When the Cl–O complex (Cl_S–O_S) in molybdenite (MoS₂) in P6₃/mmc, hexagonal (2H polytype, at the measured lattice, charge +1, atom: Mo with 1 O at 2.05 Å, 4 S at 2.39 Å and 1 Cl at 2.48 Å, 2.1 Å from the defect) is calculated with r²SCAN ΔSCF (remark: such values missed their lab check, which had only other elements), the Mo 3d core-level shift relative to the perfect crystal is 0.84 eV, the initial-state component of the molybdenum 3d XPS chemical shift, referenced to the defect-free host is 0.89 eV and the screening contribution to the Mo 3d binding-energy shift with respect to the pristine crystal is -0.05 eV.